Calculated properties

* Sc2TiAs3 [I4/mmm], (110) surface, 5.3 Å film: MVS work function φ 4.0 eV
* monoclinic Mg2MnI4Br2 [C2/m]: HSE06 magnetization M 0.6 μB/atom
* monoclinic Sc5O2 [C2/c], carbon at the oxygen position, 25% C substitution: HSE06 density of states within about 0.4 eV of the Fermi energy 0.695 states/eV per atom
* monoclinic Ca5MnSe6 [C2/m], neutral manganese interstitial, calculated in a cell of 36 atoms: DSH total magnetic moment per cell 18 μB, largest atomic spin magnetic moment 4.793 μB
* SnSe [P21/m]: r2SCAN+rVV10 strong-absorption edge at α = 10 × 10⁴ cm⁻¹ 1.149 eV, reflectivity R(λ = 589 nm) 56.58 %, refractive index at a wavelength of 589 nm 4.976, extinction coefficient κ (λ = 589 nm) 3.182, refractive index at a wavelength of 193 nm 0.941, extinction coefficient κ (λ = 193 nm) 2.049 [experiment: SnSe (Pnma): refractive index 3.8 (at 589 nm)]
* tetragonal MgScZr [P4/nmm], neutral antisite zirconium on the scandium sublattice, calculated in a cell of 24 atoms: r2SCAN density of states within about 0.4 eV of the Fermi energy 0.887 states/eV per atom
* monoclinic SiSSe [P2_1/c], ultrathin sheet, 1L: HISS theoretical bandgap energy 4.4 eV
* orthorhombic Ag3SiTe4 [Pmn2_1], neutral missing tellurium atom (site 2 of 3), 32-atom supercell, elemental reference states: PBEsol formation enthalpy 1.6 eV
* LaFeIrSi2 [I-4m2], (100) surface, 6.1 Å film: r2SCAN work function φ 3.8 eV
* BaSrCu6O8 [Immm]: MACE-MPA-0 (machine-learned potential) bulk modulus 74 GPa
* TiAl3-type Pd3In, beryllium at the palladium position (site 2 of 2), site fraction 1/24: TM density of states within about 0.4 eV of the Fermi energy 0.443 states/eV per atom
* (11-20)-oriented rhombohedral Sc2AsSe surface [R-3m], 5.7 Å slab: HSE06 (remark: doubtful: it includes the strain energy of another functional's geometry) surface energy per unit area 1.2 J/m^2
* (100)-oriented tetragonal SrAu2ZnGa surface [I-4m2], 10.7 Å slab: r2SCAN density of states within about 0.2 eV of the Fermi energy 0.520 states/eV per atom
* monoclinic Ge6Si5C [Pm], arsenic at the germanium position (site 2 of 6), site fraction 1/12: GFN1-xTB (tight binding) density of states within about 0.4 eV of the Fermi energy 0.166 states/eV per atom
* orthorhombic Sr4MgZn3 [Pmm2], yttrium at the strontium position (next to 2 Mg and 5 Zn), site fraction 1/16: HSE06 substitution energy 0.2 eV
* (100)-oriented rhombohedral Pb2Cd2SnSe5 surface [R-3m], 10.7 Å slab: mBEEF electron affinity χ 4.3 eV